According to TASK, three-coordinate Al bonded to three Si atoms in place of a dangling-bond C near the boundary between SiO2 and the ±(0001) faces of 4H-SiC (at a depth of 0.9 Å in 4H-SiC, measured from interface 2 between its C face (000-1) and SiO2) (remark: one site in one model; one charge is only metastable; its depth differs with its charge; the same calculation in HSE06 missed its lab check) has a (-1/-2) charge transition level above the VBM of 4H-SiC of 3.49 eV.